At the r2SCAN+D4 level, ordered AgBiSe$_{0.5}$S$_{1.5}$ (R$\bar{3}$m) (remark: doubtful: the cell and its end members may not have kept one structure) shows a mixing energy relative to AgBiSe$_{2}$ and AgBiS$_{2}$ in the R$\bar{3}$m structure of 7.485 meV per atom. At the DFT-PBE level, Ru$_{2}$Al$_{3}$(001) surface (I4/mmm) (21.5 Å slab) shows an average nearest-neighbour interatomic distance of 2.549 Å, a geometric slab thickness excluding atomic radii of 19.80 Å and a minimum interatomic distance of 2.489 Å. At the PBE0@PBE level, a (110)-oriented surface of vacancy-ordered double perovskite cesium hexabromoplatinate(IV) (11.3 Å slab) shows a CBM depth below vacuum of 4.45 eV. According to DFT-PBEsol, HgPb3S4 (Pm-3m) has a calculated density of 8.090 g/cc, an average nearest-neighbour interatomic distance of 2.900 Å, a unit-cell edge length a of 5.800 Å, a mean Pb–neighbor distance (6 nearest neighbors) of 2.900 Å and a mean Hg–neighbor distance (6 nearest neighbors) of 2.900 Å. According to HSE06@PBE, neutral S on the Se site in ordered WS$_{1.5}$Se$_{0.5}$ (Pmn2$_{1}$) (supercell of 24 atoms) has a theoretical largest eigenvalue gap in the neighborhood of the Fermi level of 1.385 eV and a theoretical energy gap between occupied and unoccupied states of 1.385 eV. At the revPBE+D3(BJ) level, Mg$_{4}$H$_{2}$O$_{5}$ (P$\bar{3}$m1) shows an electron effective mass m* of 0.40 m_0. At the vdW-DF-cx level, a (11-20) film of HfSiC2 (about 10 Å thick (on the ordered crystal's own axes), with Ti for the outermost Hf) shows a theoretical energy band gap of 0.54 eV. According to DFT-PBE, Nb$_{4}$Ta$_{2}$C$_{3}$(100) surface (C2/m) (8.1 Å slab) has an electron work function of 3.68 eV. According to WC, WGeSi(100) surface (I4mm) (4.9 Å slab) has an electronic DOS in a window of about ±0.2 eV centered on the Fermi energy of 0.489 states/eV per atom. At the PET-OMAD-S+D3(BJ) (machine-learned potential) level, WMoO4 (Cm) (remark: without LO-TO splitting) shows a maximum zone-center phonon frequency (no LO-TO splitting) of 698 1/cm. At the PBE+D3(BJ) level, an isolated sheet of ordered In$_{0.75}$Ga$_{0.25}$Se$_{0.75}$S$_{0.25}$ (Cm) (1-layer slab) (remark: doubtful) shows an ionization energy of 5.94 eV. At the DFT-HSE06 level, In substituting for Sn (site 2 of 3) in SnWO5 (Cm) (1 in 6) (remark: doubtful) shows a theoretical largest eigenvalue gap in the neighborhood of the Fermi level of 2.009 eV. According to WC, Pd substituting for Au (2-fold site) in Au2P3 (C2/m) (1 in 12) (remark: doubtful: it includes the strain energy of another functional's geometry) has a substitution energy of -0.24 eV. According to DFT-PBE, the (001) surface of Hg2As3I (C2/c) (12.5 Å film) has an average nearest-neighbour interatomic distance of 2.601 Å, a geometric slab thickness excluding atomic radii of 11.77 Å and a minimum interatomic distance of 2.441 Å. At the PET-OMAD-S+D3(BJ) (machine-learned potential) level, a neutral vacant P site (4-fold site) in copper diphosphide (P2$_{1}$/c) (24-atom host supercell, P-rich regime) shows a defect formation energy of 2.20 eV. According to DFT (LDA), a Sb substitutional on S (next to 2 Mo and 1 Re) in MoReS$_{2}$Te$_{2}$ (Imm2) (dopant: Sb, 25%) has an electronic DOS in a window of about ±0.4 eV centered on the Fermi energy of 0.513 states/eV per atom. At the DFT-r2SCAN level, Nb$_{5}$VN$_{6}$ (P$\bar{6}$) shows an electronic DOS in a window of about ±0.4 eV centered on the Fermi energy of 0.212 states/eV per atom. According to WC, a neutral vacant Ga site (site 4 of 4) in In$_{2}$Ga$_{4}$N$_{3}$As$_{3}$ (P3m1) (36-atom supercell, referenced to the pure elements) (remark: doubtful: it includes the strain energy of another functional's geometry) has a defect formation energy of 2.26 eV. According to DFT-PBEsol, KCrS2 (R-3m) has a formation energy per atom of -0.97 eV per atom. According to DFT-PBEsol, a neutral vacant Al site in AlCu (R$\bar{3}$m) (32-atom host supercell, Al-rich regime) (remark: doubtful: it includes the strain energy of another functional's geometry) has a defect formation energy of 1.45 eV. At the SevenNet-0 (machine-learned potential) level, a neutral vacant Au site in YAuO$_{2}$ (P6$_{3}$/mmc) (-1.5% biaxial (0001) strain, 32-atom supercell, elemental reference states) shows a defect formation energy of -0.04 eV. According to DFT-PBE, ZrPtGe$_{2}$ (Pmn2$_{1}$) has an atomic volume of 18.1 Å3/atom. At the DFT-PBE level, GeSiCSn(11$\bar{2}$0) surface (P3m1) (7.5 Å slab) shows a theoretical energy band gap of 0.16 eV. Experiment gives NbN (phase not stated) a work function of 3.92 eV. At the DFT-PBE level, WC-type niobium mononitride(11$\bar{2}$0) surface (8.8 Å slab) shows an electron work function of 4.13 eV. According to PET-OMAD-S (machine-learned potential), Ag$_{2}$InN$_{2}$I (I$\bar{4}$m2) has an atomic volume of 17.1 Å3/atom. At the TPSS level, Al$_{3}$In$_{3}$WO$_{12}$ (R3) (remark: doubtful: it includes the strain energy of another functional's geometry) shows a mixing energy relative to Al$_{6}$WO$_{12}$ and In$_{6}$WO$_{12}$ in the R$\bar{3}$ structure of 52.60 meV per atom. At the rev-vdW-DF2 level, a neutral vacant Ga site in ordered In$_{0.75}$Ga$_{0.25}$Se$_{0.5}$S$_{0.5}$ (R3m) (+2.4% biaxial strain in the (0001) plane of the ordered structure, 32-atom supercell, referenced to the pure elements) shows a defect formation energy of 2.17 eV. At the MACE-MPA-0 (machine-learned potential) level, the neutral H interstitial in lanthanum yttriate (P1) (30-atom supercell, referenced to the pure elements) shows a defect formation energy of 0.66 eV. At the DFT-PBEsol level, In4SeS3 (Pm-3m) shows an electronic DOS in a window of about ±0.4 eV centered on the Fermi energy of 0.442 states/eV per atom, an isotropic shear modulus μ (Hill approximation) of 15.01 GPa, a Hill-averaged Young's modulus of 41.76 GPa, a Hill-averaged Poisson ratio of 0.391, a polycrystalline longitudinal sound velocity of 3.796 km s⁻¹ and a transverse acoustic velocity v$_{T}$ in polycrystalline form of 1.603 km s⁻¹. According to DFT-PBEsol, a neutral vacant P site in In$_{3}$P$_{2}$Sb (I$\bar{4}$m2) (30-atom supercell, referenced to the pure elements) has a defect formation energy of 2.25 eV. At the DFT (LDA) level, Cl substituting for Se (site 3 of 10) in Hf2Sn2PtSe10 (P3m1) (3.33% Cl) shows a theoretical energy gap between occupied and unoccupied states of 0.000 eV. At the r2SCAN+SOC level, a neutral vacant Zr site in HfZrTiN$_{3}$ (P3m1) (supercell of 24 atoms) shows an electronic DOS in a window of about ±0.4 eV centered on the Fermi energy of 0.309 states/eV per atom.